DFT results

With r2SCAN, we obtain for ZrRhAgSn (space group F-43m) a density of states within about 0.2 eV of the Fermi level of 0.230 states/eV per atom, a mean Fermi velocity of 2.816 10⁵ m/s, an elastic constant C11 of 147.2 GPa, an elastic constant C12 of 152.3 GPa and an elastic constant C44 of 57.81 GPa.

With HSE06, we obtain for Cd6SnSiNF (space group F-43m) (on the lattice of Ca6SnSiNF) (remark: doubtful) a density of states within about 0.2 eV of the Fermi level of 0.318 states/eV per atom.